First-principles data

Q: What does DFT-r2SCAN give for interstitial C at the coincidence interface of tetragonal MoSi2(110) with TiN(001) (minimum-energy site, areal solute density 1/1.06 nm⁻², commensurate 6:12 surface cells, θ = 1.7°, ε(TiN) = 2.7%, -3.8%) (remark: an idealized interface, with no sites tried inside the TiN)?
A: The nearest Si neighbor distance of the C solute is 1.76 Å, the nearest Ti neighbor distance of the C solute is 2.05 Å, the nearest Mo neighbor distance of the C solute is 2.36 Å, the q_Bader of the C solute is -2.35 e and the Voronoi cell volume of the C solute is 10.0 Å³.